Computed values

Task: estimate the rev-vdW-DF2 result for the reaction Mo(cyclo[C(CH2)CHCHCHCHCH])(PhMe)* → Mo(PhMe)* + cyclo[C(CH2)CHCHCHCHCH]* on Mo(110) precovered with 9.1 O per nm² (A = 1.75 nm²) (remark: this method missed its lab check on clean surfaces' barriers; the saddle has no imaginary mode on a rigid slab; the clean surface was searched harder than the layer; the saddle is mainly another motion than the bond's breaking; it binds differently on the clean surface; the clean surface's cell may differ in width).
Answer: energy of the transition state less that on the clean surface, both relative to the gas 2.11 eV

Q: What does r²SCAN+rVV10 give for Cl adsorbed on clean Pd(100), coverage 19.8 nm⁻² (cell area 1.21 nm²) (remark: a rebuilt layer, which a real surface needn't reach; its electronic state is in doubt; r2SCAN+rVV10's magnetism here may be an artefact)?
A: The number of broken back bonds in the cell is 55.

Task: estimate the HSE06 result for substitutional S on the Si sublattice with added H, close to the interface of SiO2 on Si(001) (model 3) (d_int = 3.7 Å (in Si, from interface #1)) (remark: one site in one model; not checked against measurements).
Answer: binding energy (positive if bound) relative to interstitial H 8.3 Å into the Si (Fermi level at the VBM of Si) 1.53 eV, binding energy (positive if bound) relative to interstitial H 8.3 Å into the Si (Fermi level at mid-gap of Si) 2.10 eV and binding energy (positive if bound) relative to interstitial H 8.3 Å into the Si (Fermi level at the CBM of Si) 1.50 eV

Q: What does LC-ωPBE-D3(BJ)/SMD//B3LYP-D4 give for the aqueous cleavage of the Si-N bond of SiF2-NH in the ring SiF2NH(SiH2NH)3 (a cluster model of silicon nitride) by water (helped by H3PO4) (3 further explicit waters, etchant at 1 mol/L, associative path) (remark: this method missed its lab check; ωB97M-V's Si-N barriers are far below those from measured etch rates)?
A: The Gibbs energy barrier at 25 °C (largest rise from the reactants or any minimum reached first) is 79.0 kJ/mol and the log10 of the Eyring rate per bond in s⁻¹ (25 °C, 1 mol/L of etchant) is -1.0.

Q: What does r²SCAN give for a Se-for-As substitution (Se_As) in ZB AsGa (ground-state configuration in each charge state)?
A: The isotropic principal value of the elastic dipole (positive if it expands the crystal) (charge +1, Fermi level at the valence band top) is 2.0 eV.

Q: What does rev-vdW-DF2 give for HCHO* → HCO* + H* on acac-precovered Ir(111) (3.1 acac/nm²) (1.61 nm² cell, acac: acetylacetonate) (remark: not checked against measurements; the layer rearranges into a higher form than its reference, and a lower one may exist; the layer rearranges into a lower form than its reference; the layer has a lower arrangement that the search missed; the search may have missed a lower arrangement of the layer)?
A: The reaction energy (each species adsorbed separately) is -0.37 eV.

Task: estimate the r²SCAN molecular dynamics result for the recoil ejection of Cl from the surface of initially clean Al(111) with 14.5 Cl atoms added per nm² (kick along the outward normal to the Cl atom, which has 1 Cl-Al bond to the surface and is outermost, 0.83 nm² cell at 0 K, one trajectory after a recoil of 4.307 eV, the departing fragment being the kicked atoms with any ligands that hung on them, less any that have broken away).
Answer: force pulling the departing fragment back (at 254.03 fs) 2.86 eV/Å and force pulling the departing fragment back (at 347.09 fs) 2.06 eV/Å

Q: What does HSE06 on r²SCAN geometries give for the nearest metal to an H on metal at an O vacancy holding two H (charge 0) in amorphous Ga-Zn mixed oxide with a molar Ga-to-Zn ratio of 1:2 (remark: such values missed their lab check; a learned potential made the glass; some sites include a lasting rearrangement of the glass)?
A: The size of the quadrupole coupling C_Q of ⁷¹Ga (highest of 7 sites where that is Ga) is 21.0 MHz and the scatter (1σ) of the size of the quadrupole coupling C_Q of ⁷¹Ga (over 7 sites where that is Ga) is 3.8 MHz.

Q: What does harmonic transition-state theory on r²SCAN+rVV10//rev-vdW-DF2 give for Al(iPr-amd)(C2H5)2* → Al(C2H5)2* + iPr-amd* over Al-terminated NiAl(100) (iPr-amd: N,N'-diisopropylacetamidinate) (remark: the same calculation in rev-vdW-DF2 missed its lab check on barriers; a bond is so stretched that an adsorbate may be little more than its pieces)?
A: The log10 of the forward rate constant in s⁻¹ (200 °C) is 7.7, the log10 of the forward rate constant in s⁻¹ (300 °C) is 8.7 and the log10 of the forward rate constant in s⁻¹ (400 °C) is 9.4.

Q: What does PBEsol give for random substitution of tantalum by magnesium in Ta (Im-3m, cubic) (defect-to-lattice-site ratio 3.0:100)?
A: The root-mean-square displacement of the atoms from their lattice sites is 0.03 Å and the largest principal strain against the perfect crystal at equal volume (in any cell, uncertain by up to 2 points) is 0.2 %.

Q: What does PBEsol on r²SCAN geometries give for vacancy-assisted K migration in Ni2Si (Pnma, orthorhombic) (substitutional on the Ni site, paired with a Ni vacancy, b < a < c setting) (remark: not checked against measurements; the host rearranges differently round the pair and the lone vacancy; in the lowest pair an atom of Si has filled the Ni vacancy and left its own site empty)?
A: The solute-vacancy binding energy (positive if they attract) is 0.78 eV.

Task: estimate the result of a mean-field microkinetic model on r²SCAN+rVV10//rev-vdW-DF2 (worse than guessing on published processes) for the Ru(cymene)(chd)/purge/N2H4/purge sequence for thermal ALD of Ru on Ru(10-15) (doses: 10 Pa for 2 s then 100 Pa for 10 s, with 5 s purges, chd: 1,3-cyclohexadiene, cymene: p-cymene) (remark: this model missed its lab check; every site acts as a step edge in the model; the precursor already loosens a ligand as it lands; the model has no sink for the precursor's carbon, so any that stays limits growth; self-limited growth, with solid C favoured; not yet steady).
Answer: net Ru growth per cycle (300 °C) 1.5 atoms/nm² and net Ru growth per cycle (400 °C) 8.5 atoms/nm²

Q: What does r²SCAN give for one helium atom introduced into the amorphous Ru50Ta50 structure (in one cell, at the most stable site, with nearby atoms Ta 1.96, Ru 2.42, Ru 2.56 Å away, without zero-point energy) (remark: not checked against measurements; a site's energy may be too low, if the glass itself settled; a learned potential made the glass)?
A: The solution energy at the most stable site (per atom, from He gas) is 2.81 eV.

Q: What does DD-PBE0 on HSE06 geometries give for a Hf–H defect pair (Hf_Al–H_i) in corundum (Al2O3) (charge -1, spin 1/2, about C1 symmetry, nucleus: O with 3 Al at 1.83 to 1.88 Å and 1 Hf at 2.07 Å, 2.07 Å from the atom with the most spin)?
A: The isotropic ¹⁷O hyperfine coupling a is 0.83 MHz, the axial ¹⁷O hyperfine coupling b (A∥ = a + 2b) is -5.88 MHz, the quadrupole coupling eQVzz/h of ¹⁷O is 2.46 MHz and the net spin on the atom (in its Voronoi cell) is 0.059 electrons.

Q: What does HSE06 give for a P–Ga defect pair (P_N–Ga_i) in wurtzite GaN (P6_3mc, hexagonal) (M_tot = 0 μ_B at q = +3, M_tot = 1 μ_B at q = +2, metastable state at q = +3) (remark: one charge is never the lowest (negative U))?
A: The mass-weighted displacement ΔQ between the charge states (+3/+2) is 4.65 amu^½ Å and the largest displacement of an atom between the charge states (+3/+2) is 0.34 Å.

Task: estimate the r²SCAN on r²SCAN+rVV10 geometries result for intact adsorbed CO on NH-terminated TiN(111) (1 ML of NH on the sites of the next N layer) (adsorbate coverage of 1.08 per nm²) (remark: an idealized termination; a bond of the surface opens).
Answer: work function with the adsorbate 2.87 eV

Task: estimate the r²SCAN result for an O atom (bonded to 1 In and 2 Ga; 3.52 Å from the defect) at interstitial H (charge +1; as a hydroxyl; nearest metals Ga at 2.5 Å, In at 2.6 Å, Ga at 2.6 Å, In at 2.7 Å and In at 2.9 Å) in amorphous In-Ga mixed oxide with a molar In-to-Ga ratio of 1:2 (remark: such values missed their lab check; a learned potential made the glass).
Answer: quadrupole coupling C_Q of ¹⁷O 3.14 MHz and field-gradient asymmetry η 0.64

Task: estimate the r²SCAN result for Fe migration by the vacancy mechanism in Ni3Si (Pm-3m) (on Ni's site, paired with a vacancy of Ni).
Answer: Bader charge of Fe (in the lowest state) 0.37 e, magnetic moment of Fe (in the lowest state) 2.63 μB, relaxation volume (in the lowest state) -1.3 Å³, shortest Fe-Ni distance (in the lowest state) 2.40 Å and shortest Fe-Si distance (in the lowest state) 2.46 Å

Q: What does rev-vdW-DF2 on r²SCAN+rVV10 geometries give for the reaction Sr-O + HCl → Sr-Cl + H-O of one molecule with one Sr-O bond in amorphous SrTiO3 (at one 2.48 Å bond picked for a low transition state, with the attacked Sr bonded to 7 O, and the leaving O to 1 Ti and 3 Sr at angles of 96°, 98° and 156° to the bond) (remark: the same calculation in r2SCAN+rVV10 missed its lab check on reaction energies; a learned potential made the glass; other bonds change too; the search is unsure in glasses with a metal; the molecule falls apart with no barrier; the attacked bond doesn't fully break)?
A: The reaction energy (from the free gas and the empty glass, negative if favourable) is -1.62 eV.

Task: estimate the HSE06 result for a Ti–N defect pair (Ti_Hf–N_i) in baddeleyite-type HfO2 (M_tot = 0 μ_B at q = -1, M_tot = 1 μ_B at q = -2, metastable state at q = -1) (remark: one charge is never the lowest (negative U); such values missed their lab check).
Answer: emission width at 0 K (electron capture at charge -1) 0.56 eV

Q: What does one-shot HSE06 on r²SCAN+rVV10 orbitals and geometries give for a free-standing (110) film of 2 cation layers cut from α-PbO2-type (Pbcn) SnO2 (indexed on a 4.7 × 5.7 × 5.2 Å cell, bare) (remark: not checked against measurements; the k-mesh can miss a band edge)?
A: The ionisation energy (mean of both faces) is 8.48 eV, the electron affinity (mean of both faces) is 5.42 eV and the calculated band gap (counting any surface states) is 3.06 eV.

Q: What does r²SCAN give for a La–Si defect pair (La_Zr–Si_Zr) in monoclinic O2Zr (charge -1, C1 symmetry, local vibrational mode: the 2nd highest of 3, mainly a stretch of O-Si) (remark: its lab check passed, but had no case like this)?
A: The harmonic wavenumber is 887 cm-1, the harmonic wavenumber (³⁰Si in place of ²⁸Si at the defect's Si) is 878 cm-1 and the harmonic wavenumber (¹⁸O in place of ¹⁶O at an O 1.65 Å from the defect's Si) is 868 cm-1.

Q: What does r²SCAN+rVV10//rev-vdW-DF2 give for adsorbed SiF2N(CH3)2 splitting into adsorbed N(CH3)2 and SiF2 on tetragonal MoSi2(110) with Mo/Si termination (remark: the same calculation in rev-vdW-DF2 missed its lab check)?
A: The activation barrier from the adsorbed reactant is 1.11 eV.

Q: What does PBEsol with a finer k-mesh on r²SCAN+rVV10 geometries give for a shorted capacitor of polar (Pca21) Hf0.5Zr0.5O2 (001) between B-ended TiB2(0001) electrodes (8 cation planes thick, ordered alloy, AlB2-type TiB2 strained to fit the film, abrupt single-domain model, polarization counted from cubic fluorite) (remark: the same calculation in r2SCAN+rVV10 missed its lab check; includes any change in the interface's bonding)?
A: The change in the electron barrier on polarization switching (pointing away from the electrode minus toward it) is -0.98 eV.